{"formula": "Ba₅Se₂S₂Te", "sg": "Immm, no. 71", "xc": "B1WC", "calculated VBM–CBM gap [eV]": 2.7}
{"formula": "(0001) Pd₃AuBi₂Sb₆ surface", "sg": "R-3, no. 148", "case": "7.4 Å film", "xc": "r2SCAN+SOC", "remark": "doubtful", "N(E) within ~0.2 eV of EF [states/eV per atom]": 0.307}
{"formula": "(100) ScZr₂Ni₂ surface", "sg": "P4/mbm, no. 127", "case": "3.6 Å film", "xc": "r²SCAN", "specific surface energy [J/m²]": 1.9}
{"formula": "BaIrGe₃", "sg": "I4mm, no. 107", "case": "Pb_{Ge} center (4-fold site), 1 in 15", "xc": "r²SCAN", "N(E) within ~0.4 eV of EF [states/eV per atom]": 0.388}
{"formula": "AlAgTe2", "sg": "I-42d", "case": "bismuth on the aluminum site, substitution level 1/8", "xc": "MACE-MPA-0+D3(BJ) (machine-learned potential)", "substitution energy E_sub [eV]": 1.6}
{"formula": "Y₈Pt₃PSe₄", "sg": "R-3m, no. 166", "case": "Pb_{Pt} center, 1 in 6", "xc": "GGA-PBEsol", "N(E) within ~0.4 eV of EF [states/eV per atom]": 0.581}
{"formula": "(11-20) CdInSbSe surface", "sg": "R3m, no. 160", "case": "9.0 Å film", "xc": "HSE", "specific surface energy [J/m²]": 0.3}
{"formula": "Cd2SSe", "sg": "Pmm2", "case": "neutral Cd vacancy (next to 4 Se), 24-atom cell", "xc": "HSE", "remark": "doubtful: the moment doesn't fit the electron count, so bands are partly filled on this k-mesh", "calculated width of the largest electronic gap close to EF [eV]": 1.200, "calculated occupied-unoccupied gap [eV]": 0.000, "cell spin magnetic moment [Bohr magnetons]": 1.002, "maximum local spin moment [Bohr magnetons]": 0.225}
{"formula": "Co20Al3B6", "sg": "Fm-3m", "case": "Br substituting for B, 1 in 6", "xc": "LDA", "N(E) within ~0.4 eV of EF [states/eV per atom]": 1.192, "spin polarisation in the vicinity of the Fermi level [%]": -38.50, "maximum local spin moment [Bohr magnetons]": 1.138}
{"formula": "LiPtSn", "sg": "F-43m, no. 216", "xc": "GGA-PBEsol", "volume [A^3/atom]": 19}
{"formula": "Ni3Si4", "sg": "P-1", "xc": "GGA-PBEsol", "N(E) within ~0.4 eV of EF [states/eV per atom]": 0.324}
{"formula": "(110) Ga₂SiS surface", "sg": "I-42d, no. 122", "case": "7.8 Å film", "xc": "r2SCAN+D3(BJ)-ATM", "specific surface energy [J/m²]": 0.9}